Computed values

Calculations on a C atom (in C3H6O; bonded to 3 H and C; one of 2 alike) of reacted acetone (inserted into a surface Si-Si bond) on Cl-terminated Si(100)-(2×1) (one Cl per dimer atom) (coverage = 0.85/nm2) with PBEsol ΔSCF on r²SCAN+rVV10 geometries (remark: not checked against measurements; other products may be lower) yield a core-level C 1s binding-energy shift (relative to C bonded to 3 H and C in gaseous acetone) of -1.43 eV.
Calculations on a C atom (in C11H20O2; bonded to 2 C and O) of reacted 2,2,6,6-tetramethyl-3,5-heptanedione (enol) (turned into C12H23O2 (with CH3 from the slab, on Si)) on amorphous SiO<sub>2</sub> surface with Si-CH<sub>3</sub> species at an areal density of 4.1 nm⁻² (coverage = 0.34/nm2) with r²SCAN ΔSCF on r²SCAN+rVV10 geometries (remark: not checked against measurements; one small patch, and a learned potential made the glass; other products may be lower) yield a core-level C 1s binding-energy shift (relative to C bonded to O and 2 C in gaseous Hthd, 1.32, 1.37 and 1.51 Å from its heavy neighbours) of -1.65 eV, an initial-state part of the C 1s shift (relative to C bonded to O and 2 C in gaseous Hthd, 1.32, 1.37 and 1.51 Å from its heavy neighbours) of -1.00 eV and a final-state (screening) part of the C 1s shift (relative to C bonded to O and 2 C in gaseous Hthd, 1.32, 1.37 and 1.51 Å from its heavy neighbours) of -0.65 eV.
With r²SCAN ΔSCF on r²SCAN+rVV10 geometries, we obtain for a C atom (bonded to 3 F and C; one of 2 alike) of intact adsorbed hexafluoroacetylacetone (enol) on amorphous Al2O3 with 7.2 OH per nm² (coverage 0.90 per nm²) (remark: not checked against measurements; one small patch, and a learned potential made the glass; the surface is metastable, as it has a lower form; less sure, as electrons probably drifted into a level that the hole pulls down) a C 1s photoelectron binding-energy shift ΔE<sub>b</sub> measured from the C of a free hexafluoroacetylacetone (Hhfac) molecule that is bonded to 3 F and C at heavy-atom distances of 1.34, 1.34, 1.34 and 1.52 Å of -1.16 eV and a final-state (screening) part of the C 1s shift (relative to C bonded to 3 F and C in gaseous Hhfac, 1.34, 1.34, 1.34 and 1.52 Å from its heavy neighbours) of -0.82 eV.
With RPBE ΔSCF on r²SCAN+rVV10 geometries, we obtain for a C atom (bonded to 3 H and N; one of 8 alike) of intact adsorbed Zr(NMe2)4 on Ru(0001), with a quarter layer of O in hcp hollows (2×2) (coverage 0.99 per nm²) (remark: not checked against measurements) a C 1s binding energy plus the adsorbate-free surface's work function, minus the 1s binding energy of C bonded to 3 H and N in gas-phase Zr(NMe2)4 of -1.07 eV.